1. LiPb(01-12) [R-3m] on MoO2(100) [P42/mnm]: r2SCAN+rVV10 ideal work of separation (W_sep) 1.27 J m-2, smallest cross-interface atomic separation 1.82 Å, contact potential across the interface -2.39 eV
2. Pbcn W2C(010) on Pmmn Cu3Al(100): r2SCAN+rVV10 ideal work of separation (W_sep) 4.06 J m-2, smallest cross-interface atomic separation 2.04 Å, contact potential across the interface -0.13 eV
3. Pr(0001) [P63/mmc] on Ca4Bi2O(001) [I4/mmm]: r2SCAN+rVV10 (remark: this method failed a lab check: work of separation) ideal work of separation (W_sep) 1.03 J m-2
4. BaNb2O6(010) [C2221] on Cu2SiSe3(010) [Cc]: r2SCAN+rVV10 ideal work of separation (W_sep) 1.02 J m-2, smallest cross-interface atomic separation 1.65 Å, potential step due to the interface dipole -1.20 eV
5. Fm-3m ThP(100) on I-42m Cu2WS4(001): r2SCAN+rVV10 (remark: this method failed a lab check: work of separation) ideal work of separation (W_sep) 0.67 J m-2
6. Co(0001) [P63/mmc] on Nb3Sn(111) [Pm-3n]: r2SCAN+rVV10 ideal work of separation (W_sep) 3.52 J m-2, smallest cross-interface atomic separation 2.37 Å, contact potential across the interface 1.28 eV
7. Se(10-10) [P3121] on Xe(111) [Fm-3m]: r2SCAN+rVV10 ideal work of separation (W_sep) 0.14 J m-2, smallest cross-interface atomic separation 3.88 Å, potential step due to the interface dipole 0.08 eV
8. Er(10-11) [P63/mmc] on ZnSiO3(110) [C2/c]: r2SCAN+rVV10 (remark: this method failed a lab check: work of separation) ideal work of separation (W_sep) 3.00 J m-2
9. Ti5Si3(10-11) [P63/mcm] on NaInSe2(01-12) [R-3m]: r2SCAN+rVV10 (remark: this method failed a lab check: work of separation) ideal work of separation (W_sep) 2.22 J m-2
10. Nb(111) [Im-3m] on Pd13Te3(111) [Fd-3m]: r2SCAN+rVV10 ideal work of separation (W_sep) 5.26 J m-2, smallest cross-interface atomic separation 2.67 Å, contact potential across the interface -1.00 eV
11. TiS2(0001) [P-3m1] on BaTiSi3O9(0001) [P-6c2]: r2SCAN+rVV10 ideal work of separation (W_sep) 0.28 J m-2, smallest cross-interface atomic separation 1.64 Å, potential step due to the interface dipole 1.65 eV
12. Pt(111) on top of baddeleyite-structured HfO2(001): r2SCAN+rVV10 (remark: this method failed a lab check: a work of adhesion's change between two substrates) separation work 1.40 J m-2, min(W_sep, 2γ_metal) 1.40 J m-2, contact angle 110 °
13. Zr5Te4(100) [I4/m] on Gd2O3(110) [Ia-3]: r2SCAN+rVV10 (remark: this method failed a lab check: work of separation) ideal work of separation (W_sep) 0.83 J m-2
14. Sn(100) on top of VN(110): r2SCAN+rVV10 separation work 1.80 J m-2, min(W_sep, 2γ_metal) 1.19 J m-2, contact angle 0 °, interfacial distance 2.23 Å
15. Sb2Te(0001) [P-3m1] on Ni3Sn4(001) [C2/m]: r2SCAN+rVV10 ideal work of separation (W_sep) 1.02 J m-2, smallest cross-interface atomic separation 2.47 Å, contact potential across the interface 0.02 eV
16. SrCO3(001) [Pnma] on SiC(111)B [F-43m]: r2SCAN+rVV10 ideal work of separation (W_sep) 1.48 J m-2, smallest cross-interface atomic separation 1.76 Å, potential step due to the interface dipole -3.23 eV